Calculated properties

When rhombohedral CoBa<sub>2</sub>B<sub>6</sub>O<sub>12</sub> (space group R-3) is calculated with r²SCAN+U (remark: the magnetic order is undecided), the largest local moment is 2.67 μ_B, the magnetization is 0.15 T and the energetic preference for ferromagnetism over the lowest-lying alternative ordering is 0.0 meV per magnetic atom.